[HSE06 hybrid DFT] Zr2ScIr6Co3 (C2/m) (remark: doubtful: it relaxed to a cell whose proportions differ from the given one's by over 8%): net magnetization = 0.7 μ_B/atom
[DFT (PBEsol)] BaMn2Ge2(100) (I4/mmm), 6.0 Å film: net magnetization = 0.9 μ_B/atom